Simulation summary

Formula & System & Method & Remark & Ionization potential [eV] \\
\hline
MoZrS₄ & 2D sheet, in-plane ε_xx = ε_yy = +1.2% & optB88-vdW & - & 6.28 \\
MoSeTe & sheet, +1.2% uniaxial strain in its plane, at right angles to a shortest lattice vector & PBE & - & 5.04 \\
GeTe & sheet & PBE & - & 4.25 \\
NiCl₂ (nickel dichloride) & 2D sheet, in-plane ε_xx = ε_yy = +1.2% & PBEsol & - & 6.41 \\
CdPb5O6 & sheet, +0.5% uniaxial strain in its plane, at right angles to a shortest lattice vector & revPBE & - & 4.18 \\
ZnSn₃O₄ & 2D sheet, in-plane ε_xx = ε_yy = +1.5% & PBEsol & doubtful & 5.28 \\
Sn₄SSe₇ & 2D sheet & HSE06 & doubtful & 6.64 \\
SnGeSe2 & sheet, +3.2% uniaxial strain in its plane, at right angles to a shortest lattice vector & HSE06 & doubtful: the k-points may have missed a band edge, or a crossing of bands & 4.41 \\
ZrSe₂ (zirconium diselenide) & 2D sheet & r²SCAN & - & 5.98 \\
Ga₂SeS & 2D sheet & PBE+D3(BJ) & doubtful & 5.96 \\
Bi₂PbTe₄ & 2D sheet & PBE & - & 5.46 \\
Mo₂W₂S₇Se & 2D sheet, in-plane ε_xx = ε_yy = +0.5% & PBE & doubtful & 5.63 \\
NiO₈Cl₂ & 2D sheet & RPBE+U & - & 8.77 \\
SnI₂ (tin diiodide) & 2D sheet & rSCAN & - & 6.20 \\
ZrS2 & sheet & HSE06@PBE & - & 7.47 \\
Sn2SSe & sheet & PBE0@PBE & - & 4.65 \\
SnPtS4 & sheet, on the lattice of SnPtSe4 & PBE & - & 6.31 \\
GeSb₂Se₄ & 2D sheet & rev-vdW-DF2 & doubtful & 5.81 \\
GaTe (gallium(II) telluride) & 2D sheet & PBEsol & - & 5.36 \\
PbO & sheet, +1.5% biaxial strain in its plane & PBEsol & - & 4.60 \\
HgCdCl₄ & 2D sheet & PBE & - & 7.72 \\
Sb₂Te₃ (antimony tritelluride) & 2D sheet & PBEsol & - & 4.87 \\
Mo₃S₄Se₂ & 2D sheet & HSE06@PBE & doubtful & 6.12 \\
Mo2SSe3 & sheet & LDA & doubtful & 5.54 \\